Computed values

clean GaAs(110) slab, surface Ga atom (bonded to 3 As, and to S of the adsorbate; 0.4 Å below the adsorbate-free surface's top heavy atom) beside intact adsorbed H2S, surface concentration Γ = 0.74 nm⁻² | PBEsol ΔSCF on r²SCAN+rVV10 geometries (remark: its lab check passed, but had no case like this) | core-level Ga 2p3/2 binding-energy shift (relative to the substrate's own line): 0.12 eV